{"compound": "Pd2CuGe", "space_group": "#59", "method": "PET-OMat-S (machine-learned potential)", "atomic volume [Å^3/atom]": 14.3}
{"compound": "Hf3Nb3Ir2", "space_group": "#25", "method": "PBEsol", "mean density of states in a window of roughly ±0.2 eV centred on E_F [states/eV per atom]": 0.827, "modulus of rigidity (Hill average) [GPa]": 75.73, "Young's modulus E in the Hill approximation [GPa]": 201.7, "Poisson's ratio from the Hill-averaged bulk and shear moduli": 0.332, "speed of sound (longitudinal, polycrystalline) [km s⁻¹]": 4.612, "polycrystalline shear wave velocity [km s⁻¹]": 2.315}